Sb₃Te₂Se₂ (C2/m, monoclinic), S_Te, 25% S-doped / optB86b-vdW / density of states within about 0.4 eV of the Fermi energy: 0.356 states/eV per atom
AuCu₄Zn₄ intermetallic (I4/mmm, tetragonal) / r2SCAN+SOC / density of states within about 0.4 eV of the Fermi energy: 0.263 states/eV per atom
Sr₆AgIn intermetallic (C2/m, monoclinic), In_Sr⁰ (13-fold site), simulation box of 32 atoms / optB88-vdW / density of states within about 0.4 eV of the Fermi energy: 0.902 states/eV per atom
MnSnIn₄S₈ (manganese tin indium sulfide) (R3m, rhombohedral), V_In⁰ (6-fold site), simulation box of 28 atoms / HSE06 (remark: not the ground state) / density of states within about 0.4 eV of the Fermi energy: 0.140 states/eV per atom / spin polarization near the Fermi level: 15.65 % / net spin magnetic moment per cell: 8.509 μ_B / maximum atom-resolved spin moment: 4.050 μ_B
Ta2WMoC4 (P3m1), neutral Ta-on-W antisite, 32-atom cell / r2SCAN+D3(BJ)-ATM+SOC / density of states within about 0.4 eV of the Fermi energy: 0.511 states/eV per atom
CaAg₂Ge₂ (calcium silver germanide) (Fmmm, orthorhombic) / r2SCAN / density of states within about 0.4 eV of the Fermi energy: 0.305 states/eV per atom
Mg₇AgSi₄ (magnesium silver silicide) (P1̄, triclinic), close dopant pair / r2SCAN / density of states within about 0.4 eV of the Fermi energy: 0.249 states/eV per atom / pair binding energy (negative = bound): 0.102 eV
AgCu₄F₈ (silver copper fluoride) (C2/m, monoclinic), V_Cu⁰ (site 2 of 2), simulation box of 26 atoms / PBEsol (remark: doubtful: the average over energy may be far from the value at the Fermi level itself, and can even change the other way) / density of states within about 0.4 eV of the Fermi energy: 0.375 states/eV per atom / spin polarization near the Fermi level: -63.42 %
TiTa₂Mo₆ intermetallic (P3̄1m, trigonal) / r2SCAN+rVV10 / density of states within about 0.4 eV of the Fermi energy: 0.659 states/eV per atom
RhCo₃ intermetallic (P6₃/mmc, hexagonal), Fe_Co, 1 out of 18 / PBEsol / density of states within about 0.4 eV of the Fermi energy: 1.258 states/eV per atom / spin polarization near the Fermi level: -8.16 % / net spin magnetic moment per cell: 33.74 μ_B / maximum atom-resolved spin moment: 2.506 μ_B
Ti₁₀Ge₇ (titanium germanide) (P3̄1m, trigonal), Ta_Ti (site 2 of 3), 1 out of 20 / vdW-DF3-opt2 / density of states within about 0.4 eV of the Fermi energy: 0.718 states/eV per atom
Zr₂PdAl intermetallic (P4/mmm, tetragonal), Hf_Zr, 1 out of 16 / r2SCAN / density of states within about 0.4 eV of the Fermi energy: 0.721 states/eV per atom
Sr2Ga2Ge (C2/m), neutral Ge vacancy, 30-atom cell / PBEsol / density of states within about 0.4 eV of the Fermi energy: 0.498 states/eV per atom
NbCoC2 (P4/mmm) / PBEsol / density of states within about 0.4 eV of the Fermi energy: 0.606 states/eV per atom / isotropic shear modulus μ (Hill approximation): 133.3 GPa / modulus of elasticity (Hill average): 348.0 GPa / ΔE_mix vs. Fm3̄m NbC and Fm3̄m CoC: 192.6 meV atom⁻¹ / Poisson's ratio ν_H in the Hill approximation: 0.306 / polycrystalline longitudinal sound velocity: 7.975 km/s
Ti₅In₂Sb (titanium indium antimonide) (I4/mmm, tetragonal) / r2SCAN / density of states within about 0.4 eV of the Fermi energy: 0.845 states/eV per atom
Mg₃Hf₃Zr intermetallic (P6₃/m, hexagonal), V_Mg⁰, simulation box of 28 atoms / r2SCAN / density of states within about 0.4 eV of the Fermi energy: 0.847 states/eV per atom
Zr₂S (zirconium sulfide) (P6₃/mmc, hexagonal), Krᵢ⁰, simulation box of 24 atoms / mBEEF / density of states within about 0.4 eV of the Fermi energy: 0.543 states/eV per atom
TaMoN (tantalum molybdenum nitride) (P4/nmm, tetragonal), Mn_Ta, 1 out of 8 / TASK / density of states within about 0.4 eV of the Fermi energy: 0.255 states/eV per atom / spin polarization near the Fermi level: 9.19 % / net spin magnetic moment per cell: 4.455 μ_B / maximum atom-resolved spin moment: 4.256 μ_B
Chevrel-phase KMo₆S₈ / MS0 / density of states within about 0.4 eV of the Fermi energy: 0.566 states/eV per atom
Rb2OsF6 (Fm-3m), neutral F interstitial, 36-atom cell / PBEsol / density of states within about 0.4 eV of the Fermi energy: 0.431 states/eV per atom / spin polarization near the Fermi level: -88.80 % / net spin magnetic moment per cell: 7 μ_B / maximum atom-resolved spin moment: 1.235 μ_B
Y2PTe (P63/mmc) / PBEsol / density of states within about 0.4 eV of the Fermi energy: 0.386 states/eV per atom
Sc₂Cr₂CSi₂ (C2/m, monoclinic), Cr_Sc⁰, simulation box of 28 atoms / mBEEF (remark: doubtful) / density of states within about 0.4 eV of the Fermi energy: 0.461 states/eV per atom / spin polarization near the Fermi level: 8.13 % / net spin magnetic moment per cell: 2.856 μ_B / maximum atom-resolved spin moment: 3.336 μ_B
Pt2S2SeTe (P3m1), Cl substituting for Te (site 2 of 2), 1 in 6 / rVV10 / density of states within about 0.4 eV of the Fermi energy: 0.310 states/eV per atom
Au₁₂Cu₃Zn intermetallic (P4/mmm, tetragonal), In_Au (site 3 of 5), 8.33% In-doped / WC / density of states within about 0.4 eV of the Fermi energy: 0.310 states/eV per atom